Calculated properties

## ordered Ge$_{0.6}$Si$_{0.4}$ (space group I-4m2), neutral Ge-site vacancy (site 4 of 4), supercell of 30 atoms
HSE06 results
theoretical gap between filled and empty levels: 0.000 eV